When Ag6SiO4(SeO4) (space group I41/amd) is calculated with r²SCAN with HSE06 band edges, the p-type Fermi-level pinning energy relative to the valence band maximum is -0.87 eV and the n-type doping limit below the CBM is -0.63 eV.
We ran r²SCAN+rVV10 with HSE06 band edges on tetragonal AlInCu2Te4 (space group I-4, No. 82) and found that its p-type Fermi-level pinning energy relative to the valence band maximum is -0.28 eV and its n-type doping limit below the CBM is 0.82 eV.
When HgCd3Te4 (space group P-4m2) is calculated with r²SCAN+rVV10 with HSE06 band edges, the p-type Fermi-level pinning energy relative to the valence band maximum is -0.23 eV and the n-type doping limit below the CBM is -0.12 eV.
When kiddcreekite WSnCu6S8 is calculated with r²SCAN with HSE06 band edges, the p-type Fermi-level pinning energy relative to the valence band maximum is -0.16 eV and the n-type doping limit below the CBM is -0.15 eV.
When monoclinic C6H5Cu2N5 (space group P21/c, No. 14) is calculated with r²SCAN+rVV10 with HSE06 band edges (remark: only lower bounds), the p-type Fermi-level pinning energy relative to the valence band maximum is 1.17 eV.
When trigonal CaBa2Te3 (space group P-3m1, No. 164) is calculated with r²SCAN+rVV10 with HSE06 band edges (remark: only lower bounds), the p-type Fermi-level pinning energy relative to the valence band maximum is -0.44 eV and the n-type doping limit below the CBM is -1.39 eV.
When layered perovskite Ti2Ca3O7 is calculated with r²SCAN with HSE06 band edges, the p-type Fermi-level pinning energy relative to the valence band maximum is 1.50 eV and the n-type doping limit below the CBM is -0.84 eV.
We ran r²SCAN with HSE06 band edges on tetragonal Al7Sr6O16F (space group I-42d, No. 122) (remark: only lower bounds) and found that its p-type Fermi-level pinning energy relative to the valence band maximum is 2.83 eV and its n-type doping limit below the CBM is -0.06 eV.